{"formula": "amorphous phase of In-Ga-Zn-O with 5:1:6 cation stoichiometry", "case": "In atom (neighbours O at 2.09, 2.19, 2.26 and 2.30 Å; nearest metal Zn at 2.90 Å; 1.79 Å from the defect) with the most spin in its sphere at an O vacancy with one H 2.4 Å away (charge 0; as H on metal; the missing O was bonded to 2 In and 2 Zn; the metals nearest to the vacant site are In at 1.8 Å, In at 2.0 Å, In at 2.5 Å, Zn at 2.5 Å and Zn at 2.8 Å)", "xc": "r2SCAN", "remark": "not checked against measurements; a learned potential made the glass; it may ionize in a larger cell; this method's Ga and In couplings were 30 to 70% too small in two measured radicals; the isotropic part lacks core polarization; this form is never the stable one in HSE06", "isotropic ¹¹⁵In hyperfine coupling [MHz]": 2668, "principal ¹¹⁵In hyperfine value (smallest in size) [MHz]": 2603, "principal ¹¹⁵In hyperfine value (middle in size) [MHz]": 2610, "principal ¹¹⁵In hyperfine value (largest in size) [MHz]": 2790}
{"formula": "2H-tungsten diselenide", "case": "chlorine-vacancy pair (Cl_Se–V_Se), 2H phase, experimental lattice parameters, -1 charge state, Cs symmetry", "xc": "HSE06", "mean distance from Cl to 3 W neighbours (for the defect's Cl) [Å]": 2.417}
{"formula": "α-cristobalite SiO2(101) with 4.9 NH2 per 100 Å²", "case": "etch step (*O)3Si(NH2) + HCl(g) → (*O)3SiCl + NH3(g) (HCl replacing NH2), 1.63 nm² supercell", "xc": "HSE06-D3(BJ)//r2SCAN+rVV10 with a ωB97M-V cluster correction", "remark": "r2SCAN+rVV10 missed its lab check on barriers; a higher saddle may lie on the way; a lower path may exist; the saddle covers only a later part of the step; the saddle covers only part of the step; the surface is metastable, as it has a lower form", "reverse barrier (from the adsorbed products) [eV]": 1.01}
{"formula": "isolated Ir atom adsorbed at the B-type ledge of Pt(111) (triangular microfacet geometry)", "xc": "RPBE", "remark": "functionals disagree on its spin", "energy at the step's foot relative to the terrace [eV]": -0.884}
{"formula": "wurtzite AlN with Mg on 12.5% of the cation sites and Hf on 12.5% of the cation sites, with the dopants filling adjacent basal planes in turn", "case": "stress-free, Al36Mg6Hf6N48 cell, uniform polarization reversal through the layered hexagonal structure", "xc": "LDA", "remark": "the same calculation in r2SCAN+rVV10 missed its lab check; real films switch at far lower fields", "intrinsic coercive field from the path's steepest slope (forward) [MV/cm]": 22.3, "intrinsic coercive field from the path's steepest slope (backward) [MV/cm]": 22.3}
{"formula": "zinc-blende cadmium telluride", "case": "titanium-on-cadmium substitution", "xc": "HSE06", "remark": "this method missed its lab check on levels", "emission width at 300 K (electron capture at charge +1) [eV]": 0.25}
{"formula": "adsorbate-free Co (0001) facet", "case": "surface Co atom (bonded to 9 Co, and to Cl and Ti of the adsorbate; 0.2 Å above the adsorbate-free surface's top heavy atom) beside the adsorbed product of the step TiCl4 → TiCl3* + Cl*, coverage 1.19 × 10¹⁴ cm⁻²", "xc": "r2SCAN on r2SCAN+rVV10 geometries", "remark": "the product may have lower forms", "Bader charge of Co (ground state) [e]": 0.10, "Bader charge of Co (with the core hole, counting its charge) [e]": 0.00, "local spin moment of Co (ground state) [μB]": 1.85, "local spin moment of Co (with the core hole) [μB]": 0.53}
{"formula": "the reaction Mo((CH3)3CN)2(N(CH3)2)2* → Mo((CH3)3CN)2(N(CH3)2)* + N(CH3)2* on Si-terminated Mo5Si3(110)", "xc": "harmonic transition-state theory on RPBE//rev-vdW-DF2", "remark": "the barrier may be far too high, as the top wasn't joined to the reactant; no saddle, as the path falls straight to the products; the reactant is unbound in this method, so this means little", "log10 of the forward rate constant in s⁻¹ (200 °C)": 4.0, "log10 of the forward rate constant in s⁻¹ (300 °C)": 5.4, "log10 of the forward rate constant in s⁻¹ (400 °C)": 6.4}
{"formula": "h-boron nitride", "case": "aluminum-boron pair (Al_B–B_N), at the measured lattice, charge +3, spin 1/2, about Cs symmetry, nucleus: Al with 3 N at 1.98 to 1.99 Å and 1 B at 2.13 Å, part of the defect, 2.13 Å from the atom with the most spin", "xc": "r2SCAN on HSE06 geometries", "quadrupole coupling eQVzz/h of ²⁷Al [MHz]": 10.3, "net spin on the atom (in its Voronoi cell) [electrons]": 0.111}
{"formula": "hydroxylated α-Al2O3(0001) with a bridging OH density of 15.3 nm⁻²", "case": "band of the rock of CH3 bonded to N (mixed with the bend of OH bonded to two Al; antisymmetric N-C stretch of CH3 bonded to N; the 2nd highest in wavenumber of 3 such; 2 modes per cell) at the reacting site after the step O-H* + SiMe2(NMe2)2 → O-SiMe2(NMe2)* + HNMe2, 1.4 nm² supercell", "xc": "rev-vdW-DF2", "remark": "not checked against measurements; the product may have lower forms", "infrared intensity (per cell, field normal to the surface) [km/mol]": 2.9}
{"formula": "amorphous In-Ga-Zn oxide (In:Ga:Zn = 2:3:1)", "case": "In atom (bonded to 6 O at 2.09 to 2.30 Å), defect-free, quenched sample 8", "xc": "r2SCAN with semicore states", "remark": "such values missed their lab check, which had only other elements; a learned potential made the glass", "quadrupole coupling C_Q of ¹¹⁵In [MHz]": -290}
{"formula": "amorphous In-Zn oxide (In:Zn = 1:5)", "case": "Zn atom (bonded to 4 O; 3.80 Å from the defect) at an O vacancy holding two H (charge 0; as two H on metals; the missing O was bonded to 4 Zn; nearest metals Zn at 1.7 Å, Zn at 2.0 Å, Zn at 2.1 Å, Zn at 2.6 Å and In at 3.1 Å)", "xc": "LAK on r2SCAN geometries", "remark": "such values missed their lab check; a learned potential made the glass", "quadrupole coupling C_Q of ⁶⁷Zn [MHz]": 32.9}
{"formula": "rock-salt magnesium oxide", "case": "lithium-on-magnesium substitution, charge 0, spin 1/2, about C4v symmetry, nucleus: Mg with 6 O at 2.01 to 2.21 Å, 2.21 Å from the atom with the most spin", "xc": "PBEsol on HSE06 geometries", "remark": "HSE06, which gave the structure, may spread the hole too far", "quadrupole coupling eQVzz/h of ²⁵Mg [MHz]": 1.71, "net spin on the atom (in its Voronoi cell) [electrons]": 0.003}
{"formula": "zinc-blende gallium arsenide", "sg": "F-43m", "case": "arsenic-oxygen pair (As_Ga–O_As), charge 0, spin 1/2, about C3v symmetry, nucleus: Ga with 1 O at 1.98 Å and 3 As at 2.45 to 2.51 Å, 3.82 Å from the atom with the most spin, mean of 3 alike", "xc": "PBEsol on HSE06 geometries", "remark": "this charge is never the stable one; the cell is far too small for this state", "net spin on the atom (in its Voronoi cell) [electrons]": 0.046}
{"formula": "amorphous Ga2O3", "case": "Ga atom (neighbours O at 1.82, 1.88 and 1.89 Å; H at 1.54 Å; nearest metal Ga at 2.89 Å; 1.54 Å from the defect) at interstitial H (charge -1; as H on metal; nearest metals Ga at 1.5 Å, Ga at 2.5 Å, Ga at 2.8 Å, Ga at 3.0 Å and Ga at 3.2 Å)", "xc": "r2SCAN ΔSCF", "remark": "not checked against measurements; a learned potential made the glass; usually not the lowest form at this charge; includes a lasting rearrangement of the glass; without the cell's charged background, about 0.2 eV higher per unit of positive charge", "core-level Ga 2p binding-energy shift (relative to its element's mean in the defect-free film) [eV]": -0.40}
{"formula": "wurtzite ZnO(10-10) bearing 11.9 F per nm² after fluorination", "case": "surface Zn atom (bonded to 3 O and 2 F; 1.4 Å below the adsorbate-free surface's top heavy atom) beside intact adsorbed aniline, coverage 0.75 × 10¹⁴ cm⁻²", "xc": "r2SCAN on r2SCAN+rVV10 geometries", "remark": "the surface is metastable, as it has a lower form; a bond of the surface opens", "Bader charge of Zn (ground state) [e]": 1.40, "Bader charge of Zn (with the core hole, counting its charge) [e]": 1.99}
{"formula": "O3* → O2* + O* step on the (111) facet of Ir precovered with 1.9 hfac per nm²", "case": "1.61 nm² cell, hfac: hexafluoroacetylacetonate", "xc": "harmonic transition-state theory on optB88-vdW//rev-vdW-DF2", "remark": "the same calculation in rev-vdW-DF2 missed its lab check on clean surfaces' barriers; no saddle, as the path falls straight to the products", "log10 of the backward rate constant in s⁻¹ (300 °C, per site at unit coverages)": -4.2, "log10 of the reaction probability per collision from the gas (300 °C, if the layer doesn't block it)": 0.0}
{"formula": "hexagonal gallium nitride", "case": "arsenic-cadmium pair (As_N–Cd_Ga), charge 0, spin 1/2, about Cs symmetry, nucleus: As with 3 Ga at 2.27 to 2.28 Å and 1 Cd at 2.47 Å, part of the defect and with the most spin", "xc": "DD-PBE0 on HSE06 geometries", "quadrupole coupling eQVzz/h of ⁷⁵As [MHz]": 222, "net spin on the atom (in its Voronoi cell) [electrons]": 0.472}
{"formula": "aqueous reaction Si(OH)3-OH + H3PO4 (Si-O bond cleavage)", "case": "1 further explicit water, etchant at 1 mol/L, associative path", "xc": "r2SCAN-D4/SMD//B3LYP-D4", "remark": "this method missed its lab check", "Gibbs energy of the reactant complex relative to the separated reactants (25 °C) [kJ/mol]": 2.9, "Gibbs energy of the first intermediate relative to the separated reactants (adduct, 25 °C) [kJ/mol]": 44.9, "Gibbs energy of the second transition state relative to the separated reactants (H transfer, 25 °C) [kJ/mol]": 46.9, "Gibbs energy of the second intermediate relative to the separated reactants (adduct, 25 °C) [kJ/mol]": 30.3, "Gibbs energy of the third transition state relative to the separated reactants (Si-O breaks, 25 °C) [kJ/mol]": 35.2, "Gibbs energy of the product complex relative to the separated reactants (25 °C) [kJ/mol]": 5.4}
{"formula": "adsorbate-free Pd (111) facet", "case": "F atom (in F5W; bonded to W; F-W 1.89 Å; one of 4 alike) of the adsorbed product of the step WF6 → WF5* + F*, coverage 0.95 × 10¹⁴ cm⁻²", "xc": "PBEsol ΔSCF on r2SCAN+rVV10 geometries", "remark": "its lab check passed, but had no case like this; the product may have lower forms", "core-level F 1s binding energy (from the Fermi level, calibrated to one measured line) [eV]": 683.68}
{"formula": "the third intermediate in the aqueous cleavage of the Al-As bond of Al(OH)2(H2O)-AsH2 (a cluster model of AlAs) by H3PO4", "case": "3 further explicit waters, etchant at 1 mol/L, a path on which the metal first binds the new group; at this point: with the bond whole and a new group other than water on the metal", "xc": "ωB97M-V/SMD//B3LYP-D4", "Al-As Wiberg bond order (bond to the leaving group)": 0.41, "intrinsic atomic orbital charge on the central Al [e]": 1.43, "intrinsic atomic orbital charge on the leaving As [e]": 0.27}
{"formula": "amorphous In-Ga-O with In:Ga = 1:2", "case": "H that isn't a hydroxyl's at an O vacancy holding one H (charge 0; with one electron trapped on metals)", "xc": "r2SCAN", "remark": "not checked against measurements; a learned potential made the glass; such forms are almost never the stable ones; some sites may ionize in a larger cell; some sites have a separate and much higher structure than the next lower charge's", "isotropic ¹H hyperfine coupling (mean over 22 sites) [MHz]": 52, "isotropic ¹H hyperfine coupling (lowest of 22 sites) [MHz]": 4.0, "isotropic ¹H hyperfine coupling (highest of 22 sites) [MHz]": 176, "scatter (1σ) of the isotropic ¹H hyperfine coupling (over 22 sites) [MHz]": 54, "isotropic ¹H hyperfine coupling (mean over the 7 sites where it's bonded to 2 Ga) [MHz]": 19, "isotropic ¹H hyperfine coupling (mean over the 3 sites where it's bonded to 2 In) [MHz]": 85}
{"formula": "cubic ruthenium aluminide", "sg": "Pm-3m", "case": "pair of Mn atoms, each substituting for Al,, CsCl-type, 108 sites, relaxed pair distance 4.23 Å, unrelaxed site spacing 4.22 Å, sharing 2 host nearest neighbours, antiparallel spins", "xc": "PBEsol on rescaled r2SCAN geometries", "remark": "not checked against measurements; the lone Mn would take another site where the host is poor in Ru", "binding energy (positive if they attract) [eV]": 0.006}
{"formula": "amorphous phase of In-Ga-Zn-O with 1:1:4 cation stoichiometry", "case": "O atom (bonded to 2 In and 2 Zn; 2.62 Å from the defect) at an O vacancy holding one H (charge -1; as H on metal; the missing O was bonded to 1 In and 2 Zn; nearest metals Zn at 1.6 Å, Zn at 1.8 Å, In at 1.8 Å, In at 2.8 Å and Zn at 2.8 Å)", "xc": "r2SCAN", "remark": "not checked against measurements; a learned potential made the glass; metals trap two of the electrons, and in HSE06 such forms are almost never as stable as charge +1; without the cell's charged background, about 0.2 eV higher per unit of positive charge; with the core hole its sign may differ", "initial-state O 1s binding-energy shift (relative to its element's mean in the defect-free film) [eV]": 0.06, "initial-state O 1s binding-energy shift (relative to the same atom without the defect) [eV]": -0.38}